DFT results

When a neutral H vacancy (1-fold site) in Cs3PdH5 (P4/mbm) (periodic cell with 36 atoms) is calculated with PBEsol, the net spin moment of the cell is 1 μB and the largest spin moment on one atom is 0.149 μB.
When Zn substituting for Cu in Cu2HgGeS2Te2 (Fmm2) (1 in 8) is calculated with PET-MAD-S 1.6 (machine-learned potential), the substitution energy is -0.49 eV.
When IrCu (P4/nmm) is calculated with HSE06 (remark: doubtful: it includes the strain energy of another functional's geometry), the formation energy is 0.06 eV per atom.
We ran HSE06 on In3GaAl4SbAs7 (Pm) and found that its density is 4.735 g/cm³, its mean distance to the nearest neighbour is 2.513 Å, its lattice constant a is 7.230 Å, its lattice constant b is 4.159 Å, its lattice constant c is 13.84 Å and its β of the conventional cell is 100.1 °.
We ran PET-MAD-S 1.6 (machine-learned potential) on the (110) Sn4BiTe5 surface (I4/m) (slab thickness = 21.1 Å) and found that its surface energy is 0.24 J/m².
When P substituting for Sb in Au3Sb2 (Ibam) (25% P) is calculated with N12, the density of states within about 0.4 eV of the Fermi level is 0.422 states/eV per atom.
We ran PBEsol on Si substituting for N (next to 1 In and 5 Sc) in Sc2InN3 (P4/nmm) (8.33% Si) and found that its computed gap between filled and empty levels is 0.000 eV.
We ran PBEsol on a neutral Li vacancy (site 2 of 2) in Li2AgMnCl6 (P1) (periodic cell with 30 atoms) and found that its computed gap between filled and empty levels is 0.041 eV.